Compound & Space group & System & Method & Remark & Result \\
\hline
amorphous In-Zn-O with In:Zn = 1:3 & - & O atom (bonded to 1 In and 3 Zn; 3.01 Å from the defect) at interstitial H (charge -1; as a hydroxyl; nearest metals Zn at 2.4 Å, Zn at 2.9 Å, In at 2.9 Å, Zn at 2.9 Å and In at 3.0 Å) & r²SCAN & such values missed their lab check; a learned potential made the glass; it may ionize in a larger cell; metals trap two of the electrons, and in HSE06 such forms are almost never as stable as charge +1; includes a lasting rearrangement of the glass & electric quadrupole coupling constant C_Q of the O-17 nucleus -2.66 MHz; asymmetry parameter of the nuclear quadrupole interaction 0.38 \\
aqueous reaction of H3PO4 with MoO2(OH)-NHMoO2OH (a model cluster for the oxidised surface of molybdenum nitride) that breaks the Mo–N bond & - & 3 additional explicit H₂O, etchant at 1 mol L⁻¹, path starting with binding of the new group at the metal center & ωB97M-V/SMD//B3LYP-D4 & this method missed its lab check; includes the metal's uptake of water; the metal may hold too few waters; forms with a further bridge, which can be much lower, were left out & electronic energy of the reactant complex relative to the isolated reactants -102.9 kJ/mol; electronic energy of the first transition state (Mo-O bond formation) relative to the separated reactants -83.1 kJ/mol; Eel(INT1, bond intact, new non-water group on the metal) − Eel(separated reactants) -94.3 kJ/mol; ΔE(TS2, H transfer) relative to separated reactants -92.0 kJ/mol; ΔE_elec (separated reactants → Int2, bond intact, new metal-bound group other than H2O) -125.9 kJ/mol; relative electronic energy of the product complex (separated reactants set to zero) -164.5 kJ/mol \\
rutile TiO2 & P42/mnm & Pt on Ti's site, net spin 1 μB at charge +1 and 0 μB at charge 0 & HSE06 & depends on the cell's size; such values missed their lab check & energy released on relaxing charge state +1 from the equilibrium geometry of charge state 0 to its own 0.71 eV; Huang-Rhys parameter for charge state +1, from the relaxed geometry of charge state 0 18; energy of the effective phonon mode at charge +1, 1D configuration coordinate for the +1/0 transition 29 meV; energy released on relaxing charge state 0 from the equilibrium geometry of charge state +1 to its own 0.94 eV; Huang-Rhys parameter for charge state 0, from the relaxed geometry of charge state +1 25; energy of the effective phonon mode at charge 0, 1D configuration coordinate for the +1/0 transition 31 meV \\
the aqueous cleavage of the Y-O bond of Y(OH)2(H2O)-OY(OH)2(H2O) (a cluster model of Y2O3) by H3PO4 & - & 3 further explicit waters, etchant at 1 mol/L, a path on which the metal first binds the new group & ωB97M-V/SMD//B3LYP-D4 & this method missed its lab check; includes the metal's uptake of water; the metal may hold too few waters; forms with a further bridge, which can be much lower, were left out & electronic energy of the reactant complex relative to the isolated reactants -250.7 kJ/mol; Eel(INT1, bond intact, new non-water group on the metal) − Eel(separated reactants) -273.5 kJ/mol; electronic energy of transition state 2 with respect to the isolated reactants, Y-O formation and H transfer -228.7 kJ/mol; electronic energy of the yttrium–oxygen bond cleavage transition state (TS3) referenced to the infinitely separated reactants -233.7 kJ/mol \\
HfC & Fm-3m & B trapped at a vacancy of C, B next to 6 Hf, including the vacancy's formation, B taken from α-rhombohedral B, removed C referred to the pure element & r²SCAN & not checked against measurements & heat of solution without zero-point correction 1.48 eV \\
the gas-phase dissociative ionization e⁻ + TiEt4 → TiEt3⁺ (rearranged) + C2H5 + 2 e⁻ & - & - & B2GP-PLYP-D3(BJ)//ωB97X-D3(BJ) & not checked against measurements & thermodynamic threshold (T = 0 K) 7.96 eV \\
Si dangling bond (backed by two Si and one Ge) with added SH near the interface of HfO2/SiO2 on Si0.75Ge0.25(001) strained to Si & - & 0.5 Å into Si0.75Ge0.25 from interface 1 (top (001) face of Si0.75Ge0.25, in contact with SiO2) & r²SCAN & one site in one model; its depth differs with its charge; this method missed its lab check & r(S-H) at charge 0 1.342 Å; sulfur–hydrogen harmonic stretching wavenumber, charge state 0 2692 cm-1; fundamental S-H stretch frequency (anharmonic), charge state 0 2599 cm-1; harmonic S–deuterium stretch wavenumber, q = 0 1933 cm-1; anharmonically corrected S-D stretch wavenumber for charge state 0 1885 cm-1 \\
clean Au(111) & - & ordered monolayer of the carboxylic acid C7H6O2 (R-COOH → RCOO* + ½ H2, R = phenyl), 3.92 molecules/nm², 2 per cell & rev-vdW-DF2 & without the herringbone reconstruction & mean molecule–substrate bond count 2 per molecule; average O(molecule)–Au(surface) bond distance 2.24 Å \\